Computed values

Formula & Space group & Case & Theory & Result \\
\hline
Cu4Si & I4/m & (110) surface, 11.9 Å film & PBEsol & D(E) averaged from about 0.2 eV below to about 0.2 eV above EF 0.317 states/eV per atom \\
orthorhombic TiV2Ir(110) & Ama2 & 3.9 Å thick film & r2SCAN+SOC & D(E) averaged from about 0.2 eV below to about 0.2 eV above EF 1.150 states/eV per atom \\
PtCu2Al & F-43m & - & SOGGA & D(E) averaged from about 0.2 eV below to about 0.2 eV above EF 0.323 states/eV per atom; mean Fermi speed 9.988 10⁵ m/s \\
monoclinic NbPdTe2 & P21/c & nanosheet, thickness 1 layer & rVV10 & D(E) averaged from about 0.2 eV below to about 0.2 eV above EF 0.573 states/eV per atom \\